Simulation summary

DFT-r2SCAN run on tantalum trialuminide in I4/mmm, No. 139, D022 structure, uniaxial tension along [001] at a constant hydrostatic pressure of 4 GPa, all other stress components relaxed, stress and strain measured from the hydrostatic state (remark: past the first instability in r2SCAN) finished: stiffness of the softest long-wavelength acoustic mode at a tensile strain of 17.5% = 28.6 GPa, stiffness of the softest long-wavelength acoustic mode at a tensile strain of 20% = 18.8 GPa, stiffness of the softest long-wavelength acoustic mode at a tensile strain of 22.5% = 7.7 GPa